Task: estimate the DD-PBE0 on HSE06 geometries result for the Li_{Ga}–Fe_{Ga} center in gallium nitride (charge 0, spin 5/2, about C1 symmetry, nucleus: Li with 4 N at 1.93 to 2.30 Å, part of the defect, 3.17 Å from the atom with the most spin) (remark: the ground state is unsure; may be spin-contaminated; the sign means little, as η is near 1).
Answer: quadrupole coupling eQVzz/h of ⁷Li 0.29 MHz